Computed values

With r2SCAN+rVV10, we obtain for Ga-substituted m-phase Hf0.5Zr0.5O2 (P21/c) with a Ga cation fraction of 18.8% and a compensating O-vacancy fraction of 4.69% (fully relaxed, single Hf13Zr13Ga6O61 SQS) (remark: the cell is held, and may deform if free) an average Z*_Born(Ga) of 3.39 e, an average Z*_Born(Hf) of 5.03 e, an average Z*_Born(Zr) of 5.17 e and an average Z*_Born(O) of -2.51 e.